When Cl incorporated on the Se sublattice in BiSbSeTe₂ in P-1 (site fraction 1/6) is calculated with PBE+D4, the calculated gap between filled and empty levels is 0.000 eV. When P incorporated on the S sublattice in Janus SnSSe in P3m1 (site fraction 1/9) is calculated with r²SCAN+D3(BJ), the substitution energy is 2.19 eV. We ran PBEsol on an ultrathin sheet of Bi₂InSbTe₆ (remark: doubtful) and found that its electron affinity is 4.77 eV. We ran MS2 on the (11-20) face of CaGa₂As₂ in R-3m (4.0 Å thin film) and found that its ionization energy is 4.21 eV.